Simulation summary

PBEsol gives Ir7Ga (Fm-3m) a K0 of 350 GPa.
rVV10 gives Nb2WS4Se2 (Cm) a K0 of 52 GPa.
MACE-MPA-0 (machine-learned potential) gives Cu2ZnGa2Se3S2 (Cm) a K0 of 61 GPa.
PBEsol gives WTiO4 (I41md) a K0 of 252 GPa.
PET-MAD-S 1.6 (machine-learned potential) predicts that AcGaF6 (R-3m) has a K0 of 106 GPa.
MACE-MPA-0 (machine-learned potential) predicts that PdZn5 (Amm2) has a K0 of 82 GPa.
PET-MAD-S 1.6 (machine-learned potential) predicts that MgLa2Pt2Al3 (Cm) has a K0 of 78 GPa.
PBEsol predicts that BaSr4Ca (P4/mmm) has a K0 of 12 GPa.
HSE06 gives Nb4Co3IrPb4 (P-43m) a K0 of 167 GPa.
LDA predicts that ZrTiSe2Te2 (P2/m) has a K0 of 37 GPa.
PBEsol predicts that Ta3Nb4 (I4/mmm) has a K0 of 193 GPa.
PBEsol gives ScCuOS (P4/nmm) a K0 of 111 GPa.
PET-OMat-S (machine-learned potential) predicts that TiTa2Te4 (C2/m) has a K0 of 67 GPa.
SevenNet-l3i5 (machine-learned potential) predicts that MgRh2Ni (I-4m2) has a K0 of 187 GPa.
EAM (force field) predicts that Co5Cu2 (C2/m) has a K0 of 158 GPa.
MACE-MPA-0+D3(BJ) (machine-learned potential) predicts that Na4Zn2TiSnS2Se6 (Cm) has a K0 of 33 GPa.